Simulation summary

At the HSE06 level, ZrPN3 (110) (C2/c, no. 15) (top layer N, then Zr, from the bulk band edges) shows an ionisation energy of 6.45 eV.
According to r²SCAN with HSE06 band edges, a N atom occupying an O lattice site in Ba3Zr2O7 (I4/mmm, no. 139) (Wyckoff position 8g (0, 0.5, 0.1), chemical potential limit giving the lowest defect formation energy) has a midgap formation energy of 1.46 eV.
At the r2SCAN level, Y3IrGa3 (010) (C2/m, no. 12) (top layer Y3IrGa3, then Y3IrGa3) shows an E_surf of 1.51 J m⁻².
According to r²SCAN+rVV10, hafnium nitride bromide (R-3m, no. 166) has an exfoliation energy per unit area of 16.9 meV/Å², a per-atom exfoliation energy of 32 meV atom⁻¹ and a monolayer ionization potential of 6.55 eV.
According to r²SCAN+rVV10, the (010) surface of Ba4Sb2SiSe11 (Cmc21) (ending in Se over Se, from the bulk band edges) has an ionisation energy of 4.92 eV.
At the r²SCAN with HSE06 band edges level, a N atom occupying an O lattice site in Sr6TiO8 (Fm-3m, no. 225) (Wyckoff position 24e at (0.2, 0, 0)) (remark: further charges may be stable) shows a zero-phonon line (ZPL) for electron capture at q = 0 of 2.84 eV, a relaxation energy for electron capture in charge state 0 of 1.38 eV, a mean phonon energy of the q → q − 1 electron-capture transition with q = 0 of 46 meV, a lower-bound Huang-Rhys factor for capture of an electron by the defect with charge 0 of 30.1, a classical energy barrier to non-radiative electron capture by the defect in charge state 0 of 0.38 eV and an E_em (radiative e⁻ capture, initial charge 0) of 1.46 eV.
According to r2SCAN, the (101) surface of LaAgOS (P4/nmm) (ending in S over AgO, from the bulk band edges) has a conduction band minimum below the vacuum level of 3.63 eV.
According to r2SCAN, Ti on Hf's site next to Zr on Hf's site in monoclinic HfO2 (P21/c) has a lowest calculated energy vs. the NN pair (charge 0, separation 4.54 Å) of 0.01 eV.
At the r²SCAN with HSE06 band edges level, a H interstitial defect in KNaS (Pnma, no. 62) (under the most favorable growth conditions for the defect) shows an E_f(q = +1, E_F = E_VBM) of -0.25 eV, an E_f(q = 0, E_F = E_VBM) of 1.76 eV and an E_f(q = -1, E_F = E_VBM) of 4.69 eV.
At the r²SCAN+rVV10 with HSE06 band edges level, a Mo-site vacancy in molybdenum ditelluride (P-6m2, no. 187) (Wyckoff position 2g (0, 0, 0.25), chemical potential limit giving the lowest defect formation energy) (remark: further charges may be stable) shows an E_f(q = +2, E_F = E_VBM) of 1.72 eV, an E_f(q = +1, E_F = E_VBM) of 2.20 eV, an E_f(q = 0, E_F = E_VBM) of 2.62 eV, an E_f(q = -1, E_F = E_VBM) of 3.32 eV and an E_f(q = -2, E_F = E_VBM) of 4.24 eV.
According to r²SCAN+rVV10 with HSE06 band edges, a Sn atom occupying a Bi lattice site in kawazulite (Bi2Te2Se) has an unpaired electron number in the q = 0 state of 1 and an unpaired electron number in the q = -1 state of 0.00.
At the HSE06 level, the complex formed by an As atom occupying a Si lattice site and a Mg atom occupying a Si lattice site in 4H-silicon carbide shows a transition level ε(0/+) measured from the VBM of 0.34 eV, a transition level ε(0/+) measured down from the CBM of 2.80 eV, a transition level ε(−/0) measured from the VBM of 0.78 eV and a transition level ε(−/0) measured down from the CBM of 2.36 eV.